Crystal; Symmetry; Case; experiment; Method; Remark; Calculated band gap [eV]
cubic CoFeNi₂; Fm3̄m, No. 225; -; -; DFT (PBEsol); -; 0.00
hexagonal C₂Nb; P6/mmm, No. 191; same cell size and shape as NbB₂; -; revPBE; -; 0.00
MnFe2PdNi8; Pmmm; -; -; DFT-LDA; -; 0.00
Ga3Al2As3Sb2; I-4m2; -; -; BLYP; doubtful: the gap is so narrow that the bands may be crossed or inverted; 0.12
cubic GeSe; -; -; GeSe (orthorhombic distorted rocksalt, Pnma): band gap = 1.1 eV; hybrid DFT (HSE06); -; 0.00
ReO3-type O₃W; -; (110) biaxial strain, ε = -1%; unstrained O3W (monoclinic): band gap = 2.6 eV (approximate value); DFT-LDA; -; 0.52
orthorhombic Ag₁₁CuSn₄; Amm2, No. 38; (001) biaxial strain, ε = +2.4%; -; DFT (PBEsol); -; 0.00
ZrNi4Zn; F-43m; -1.6% uniaxial strain along [001]; -; DFT (PBEsol); -; 0.00
Ge3Si5; Cmm2; -1.6% uniaxial strain along [010]; -; DFT (PBEsol); -; 0.15
monoclinic ordered Sn₀.₂₅Si₀.₇₅; P2/m, No. 10; -; -; revTPSS; doubtful: the gap is so narrow that the bands may be crossed or inverted; 0.14
monoclinic ordered Sn₀.₂₅Ge₀.₇₅Te; C2/m, No. 12; -; -; DFT (PBE); -; 0.28
monoclinic Hf₂O₈SiTi; Pm, No. 6; -; -; WC; -; 1.93
orthorhombic HgMgTe₃Zn; Imm2, No. 44; -; -; DFT (PBEsol); -; 0.73
Pt2Pd3RuSi3; Pm; -0.75% uniaxial strain along [100]; -; DFT (PBEsol); -; 0.00
monoclinic ordered Hf₀.₅Zr₀.₅O₂; Pc, No. 7; -; -; GW (G0W0 from PBE); -; 5.42
monoclinic Ni₇Pd; P2/m, No. 10; -; -; DFT (PBEsol); -; 0.00